Simulation summary

Cs2Pb2IBr5 (space group No. 139)
functional: GGA-PBE
remark: doubtful: the cell and its end members may not have kept one structure
CsPbBr3–CsPbI3 mixing energy (Pm-3m endmembers as reference): 3.230 meV/atom

CsPbI2Br perovskite (space group No. 123)
functional: r²SCAN
remark: doubtful: the cell and its end members may not have kept one structure
CsPbBr3–CsPbI3 mixing energy (Pm-3m endmembers as reference): 2.627 meV/atom